First-principles data

1. a-SiO₂ with 4.1 F atoms/nm², etch step (*O)2SiF2 + HF(g) + HF(g) → (*O)SiF3 + *OH + HF(g) (HF breaking the Si-O back bond, with a second HF as the proton's relay), reacting Si: initial d(Si-F) = 1.56, 1.58 Å, d(Si-O) = 1.60, 1.61 Å, 1.61 Å bond broken, 1.45 nm² supercell: HSE06-D3(BJ)//r2SCAN+rVV10 with a ωB97M-V cluster correction (remark: not checked against measurements; one patch of a glass that a learned potential made; one site of one small amorphous model; the surface is metastable, as it has a lower form) reaction energy (from the separated reactants to the separated products) -0.34 eV, reaction energy (from the separated reactants to the adsorbed products, before desorption) -0.80 eV, desorption energy of the gaseous product 0.46 eV
2. amorphous gallium-zinc oxide (1:2 Ga:Zn), O atom (bonded to 1 Ga and 2 Zn; 2.90 Å from the defect) at an O vacancy holding one H (charge -1; as H on metal; the missing O was bonded to 2 Ga and 1 Zn; nearest metals Ga at 1.6 Å, Ga at 1.7 Å, Zn at 2.1 Å, Zn at 2.6 Å and Zn at 3.5 Å): DFT (r2SCAN) (remark: not checked against measurements; a learned potential made the glass; metals trap two of the electrons, and in HSE06 such forms are almost never as stable as charge +1; without the cell's charged background, about 0.2 eV higher per unit of positive charge; with the core hole its sign may differ) initial-state O 1s binding-energy shift (relative to its element's mean in the defect-free film) -0.28 eV, initial-state O 1s binding-energy shift (relative to the same atom without the defect) -0.17 eV
3. α-tellurium dioxide, Alᵢ defect: r2SCAN with HSE06 band edges (remark: a lower state may be missing) zero phonon line (electron capture at charge +2) 2.13 eV, relaxation energy (electron capture at charge +2) 0.61 eV, mean phonon energy (electron capture at charge +2) 62 meV, lower bound on the Huang Rhys factor (electron capture at charge +2) 9.9, classical barrier to nonradiative capture (electron capture at charge +2) 0.94 eV, emission width at 300 K (electron capture at charge +2) 0.50 eV
4. a-Si₃N₄ with 4.3 NH₂ sites and 4.3 NH sites per nm² of surface, Cl atom (bonded to Si; accepting an H bond from N; Cl-Si 2.08 Å; one of 2 alike) of intact adsorbed SiHCl3, 0.86 nm⁻² coverage: r2SCAN ΔSCF on r2SCAN+rVV10 geometries (remark: its lab check passed, but had no case like this; one small patch, and a learned potential made the glass; the surface is metastable, as it has a lower form) core-level Cl 2p3/2 binding energy (from the vacuum level of the adsorbate-free surface, calibrated to one measured line) 203.97 eV
5. polar orthorhombic (Pca21) HfO2 with La on 6.25% of the cation sites, Si on 3.12% of the cation sites and compensating vacancies on 1.56% of the O sites, stress-free, one quasi-random Hf29La2SiO63 cell, single domain, axis 1 the long one and 3 along the polarization as counted from fluorite: DFT (PBEsol) (remark: not checked against measurements; a more distorted form of the stress-free polar phase is lower) elastic constant C11 327 GPa, elastic constant C22 364 GPa, elastic constant C33 365 GPa, elastic constant C23 131 GPa, elastic constant C13 119 GPa, elastic constant C12 137 GPa
6. the aqueous cleavage of the Si-O bond of Si(OH)3-OH by two HF, 3 further explicit waters, etchant at 1 mol/L, its parts already together, an alternative to the lowest path found, associative path: ωB97M-V/C-PCM//B3LYP-D4 (remark: this method missed its lab check) Gibbs energy barrier at 25 °C (largest rise from the reactants or any minimum reached first) 63.0 kJ/mol
7. CrB-type niobium monoboride, r2SCAN-relaxed structure, c < a < b: LAK product ρλ of resistivity and mean free path (constant mean free path, along a) 19.3 ×10⁻¹⁶ Ω m², product ρλ of resistivity and mean free path (constant mean free path, along b) 13.1 ×10⁻¹⁶ Ω m², product ρλ of resistivity and mean free path (constant mean free path, along c) 12.6 ×10⁻¹⁶ Ω m², product ρλ of resistivity and mean free path (constant mean free path, from the conductivity's mean over directions) 14.5 ×10⁻¹⁶ Ω m²
8. low-density non-crystalline InGaZnO₄ (mass density 5.53 g/cm³), In atom (bonded to 5 O and 1 H; to 6 O without the defect; 2.03 Å from the defect) at an O vacancy holding one H (charge +1; as H on metal; the missing O was bonded to 3 In and 1 Ga; nearest metals Ga at 1.9 Å, In at 2.3 Å, In at 2.4 Å, In at 2.5 Å and In at 3.0 Å): DFT (r2SCAN) (remark: such values missed their lab check, which had only other elements; a learned potential made the glass) quadrupole coupling C_Q of ¹¹⁵In 150 MHz, field-gradient asymmetry η 0.20
9. Pca2₁ Hf₀.₅Zr₀.₅O₂ with 6.25% Al on cation sites, compensated by vacancies on 1.56% of O sites, (001)-oriented film, ε = +1% (biaxial), one Hf₁₅Zr₁₅Al₂O₆₃ special quasirandom structure, monodomain, x1 along the long cell axis, x3 along P referenced to fluorite: DFT (r2SCAN) (remark: not checked against measurements) elastic constant C44 72 GPa, elastic constant C55 44 GPa, elastic constant C66 85 GPa
10. wurtzite Al₀.₆₇Sc₀.₃₃N with substitutional Be on 6.25% of cations, charge-compensated by N vacancies on 2.08% of the N sublattice, stress-free, Al₂₉Sc₁₆Be₃N₄₇ SQS supercell, one configuration: r2SCAN+rVV10 effective coordination number of Al 3.9, mean bond length of Al 1.901 Å, effective coordination number of Sc 3.9, mean bond length of Sc 2.073 Å, effective coordination number of Be 3.0, mean bond length of Be 1.727 Å
11. acac* → CH₃CCHC(CH₃)O* + O* reaction on cobalt/silicon-terminated CoSi(100), acac: acetylacetonate: harmonic transition-state theory on optB88-vdW//rev-vdW-DF2 (remark: the same calculation in rev-vdW-DF2 missed its lab check on barriers; the barrier may be too low, as DFT didn't follow the whole path) log10 of the forward rate constant in s⁻¹ (200 °C) 3.4, log10 of the forward rate constant in s⁻¹ (300 °C) 4.9, log10 of the forward rate constant in s⁻¹ (400 °C) 6.0, log10 of the backward rate constant in s⁻¹ (300 °C, per site at unit coverages) 4.9
12. L12 Al₃Sc Σ5 (310)[001] symmetric tilt boundary with Mn replacing Sc, areal solute density 0.95 atoms/nm²: PBEsol + Landauer transport (remark: the same calculation in r2SCAN missed its lab check on pure metals' clean boundaries; what a magnetic solute adds depends strongly on the functional; may not be converged) specific resistance added to the clean boundary's 0.21 fΩ m², specific resistance 1.97 fΩ m², mean electron reflection probability 53.4 %, Landauer conductance per area 0.2709 ×10¹⁵ S/m²